compound  case  theory  remark  Fermi level, counted upwards from the conduction band minimum, at which the ion takes two electrons and parts into a neutral O vacancy and a distant ion (charge +1) [eV]
fluorine substituting for oxygen in amorphous indium gallium oxide with In:Ga = 3:1  at the oxygen site whose three bonds to indium measured 2.06, 2.07 and 2.10 Å before defect formation  HISS  a learned potential made the glass; not checked against measurements; one site in one model  0.82
chlorine substituting for oxygen in amorphous indium gallium oxide with In:Ga = 1:2  on a fourfold-coordinated O site with Ga neighbors at 1.88, 1.94, 2.03 and 2.07 Å in the defect-free host  HISS  a learned potential made the glass; not checked against measurements; one site in one model; includes a lasting rearrangement of the glass  -0.24
fluorine substituting for oxygen in amorphous InGaZnO4 generated with a cooling rate of 3 K/ps  original O-site coordination: 1 Ga + 2 In at 1.84, 2.06 and 2.12 Å, respectively  DD-PBE0  a learned potential made the glass; not checked against measurements; one site in one model  0.26
chlorine substituting for oxygen in amorphous gallium zinc oxide with Ga:Zn = 1:5  O site, first coordination shell in the undefected structure: 2 Ga (1.80, 1.82 Å) + 1 Zn (1.96 Å)  HISS  a learned potential made the glass; not checked against measurements; one site in one model; includes a lasting rearrangement of the glass  0.22
F_O in amorphous In-Ga-Zn-O (In:Ga:Zn = 2:3:1)  O site, original bond lengths Ga–O 1.91 Å, Zn–O 1.95 and 1.98 Å, In–O 2.20 Å  HISS  a learned potential made the glass; not checked against measurements; one site in one model; a lower form of another sort isn't counted  -0.20
chlorine substituting for oxygen in amorphous gallium zinc oxide with Ga:Zn = 5:1  at the oxygen site whose three bonds to gallium measured 1.84, 1.92 and 1.96 Å before defect formation  r2SCAN  a learned potential made the glass; not checked against measurements; one site in one model  0.40
fluorine substituting for oxygen in amorphous indium zinc oxide with In:Zn = 1:2  at an O site with original bond lengths of 1.92, 1.99 and 2.08 Å (Zn–O) and 2.10 Å (In–O)  HISS  a learned potential made the glass; not checked against measurements; one site in one model  0.27
F_O in amorphous In-Ga-Zn-O (In:Ga:Zn = 2:1:3)  original O-site coordination: 1 Zn + 2 In at 1.89, 2.05 and 2.12 Å, respectively  HISS  a learned potential made the glass; not checked against measurements; one site in one model  0.78
Cl_O defect in amorphous Ga2O3  at the oxygen site whose three bonds to gallium measured 1.81, 1.89 and 1.90 Å before defect formation  r2SCAN  a learned potential made the glass; not checked against measurements; one site in one model; includes a lasting rearrangement of the glass  -0.11
fluorine substituting for oxygen in amorphous indium gallium oxide with In:Ga = 1:1  first shell of the O site before the defect is introduced: Ga at 2.02 Å, In at 2.09, 2.17 and 2.33 Å  DD-PBE0  a learned potential made the glass; not checked against measurements; one site in one model  -0.22
fluorine substituting for oxygen in amorphous indium zinc oxide with In:Zn = 1:3  at an O site with original bond lengths of 1.95, 1.98 and 2.01 Å (Zn–O) and 2.22 Å (In–O)  r2SCAN  a learned potential made the glass; not checked against measurements; one site in one model  0.85